DFT results

Q: What does PBEsol give for orthorhombic ordered Mg0.75Zn0.25Se0.5S0.5 [Cmmm] (remark: doubtful: the cell and its end members may not have kept one structure)?
A: The E_mix (ref. Mg3ZnS4 and Mg3ZnSe4, both Cmmm) is 27.25 meV atom⁻¹.